DFT results

crystal & symmetry & case & theory & result \\
\hline
sodium actinium technetium oxide NaAcTc$_2$O$_6$ & Pmma & - & r2SCAN+rVV10 & D$_{calc}$ 7.31 g/cm³; decomposition energy ΔE$_d$ (compound minus competing phases) 6 meV/atom; cohesive energy E$_c$ 5.88 eV atom⁻¹ \\
Ni$_2$Ce$_3$B$_2$N$_3$ & I4/mmm & spin-paired calculation & r2SCAN & D$_{calc}$ 7.79 g/cm³; cohesive energy E$_c$ 6.02 eV atom⁻¹; density of states at the Fermi level 1.117 per eV per atom \\
yttrium scandium aluminum boride Y$_3$Sc$_2$Al$_5$B$_{20}$ & Cmmm & - & r2SCAN & D$_{calc}$ 3.98 g/cm³; cohesive energy E$_c$ 5.94 eV atom⁻¹; density of states at the Fermi level 0.116 per eV per atom \\
LiMoN2 & R3m & - & r2SCAN & D$_{calc}$ 5.65 g/cm³; cohesive energy E$_c$ 4.82 eV atom⁻¹; density of states at the Fermi level 0.59 per eV per atom \\
CdZnO$_4$H$_4$ & P2$_1$ & spin-paired calculation & r2SCAN+D4 & D$_{calc}$ 4.58 g/cm³ \\
La$_3$BaO$_4$N & Cmc2$_1$ & - & PBE & D$_{calc}$ 6.18 g/cm³; cohesive energy E$_c$ 6.29 eV atom⁻¹ \\
sodium lutetium oxide NaLuO$_2$ & C2/c & - & r2SCAN & D$_{calc}$ 7.42 g/cm³; cohesive energy E$_c$ 5.81 eV atom⁻¹ \\
sodium rhodium phosphide NaRh$_2$P$_2$ & Pnma & - & r2SCAN+rVV10 & D$_{calc}$ 5.26 g/cm³; decomposition energy ΔE$_d$ (compound minus competing phases) 57 meV/atom; cohesive energy E$_c$ 4.69 eV atom⁻¹; density of states at the Fermi level 0.28 per eV per atom \\
lanthanum magnesium hydride La$_2$MgH$_2$ & I4/mmm & - & r2SCAN+D3 & D$_{calc}$ 4.63 g/cm³; decomposition energy ΔE$_d$ (compound minus competing phases) 33 meV/atom; density of states at the Fermi level 0.58 per eV per atom \\
copper gold sulfide CuAu$_3$S$_2$ & R$\bar{3}$m & - & r2SCAN+rVV10 & D$_{calc}$ 8.67 g/cm³; decomposition energy ΔE$_d$ (compound minus competing phases) 78 meV/atom; cohesive energy E$_c$ 3.67 eV atom⁻¹ \\
strontium scandium osmium oxide Sr$_2$ScOsO$_6$ & P4/mmm & - & r2SCAN & D$_{calc}$ 6.54 g/cm³; cohesive energy E$_c$ 5.95 eV atom⁻¹ \\
rubidium gold telluride RbAuTe & Pmma & - & r2SCAN & D$_{calc}$ 5.76 g/cm³; decomposition energy ΔE$_d$ (compound minus competing phases) 12 meV/atom; cohesive energy E$_c$ 2.92 eV atom⁻¹ \\
barium lanthanum titanium oxide BaLaTi$_2$O$_6$ & Fm$\bar{3}$m & - & r2SCAN+U & D$_{calc}$ 6.20 g/cm³; density of states at the Fermi level 0.197 per eV per atom \\
Y$_2$SiBr$_2$ & R$\bar{3}$m & - & r2SCAN+rVV10 & D$_{calc}$ 4.26 g/cm³; decomposition energy ΔE$_d$ (compound minus competing phases) -28 meV/atom; cohesive energy E$_c$ 4.90 eV atom⁻¹ \\
BaB$_2$C$_6$ & P6/mmm & - & r2SCAN & D$_{calc}$ 3.16 g/cm³; cohesive energy E$_c$ 6.93 eV atom⁻¹; density of states at the Fermi level 0.038 per eV per atom \\
KNaSO4 & P31c & - & r2SCAN & D$_{calc}$ 2.36 g/cm³; decomposition energy ΔE$_d$ (compound minus competing phases) 36 meV/atom; cohesive energy E$_c$ 4.30 eV atom⁻¹ \\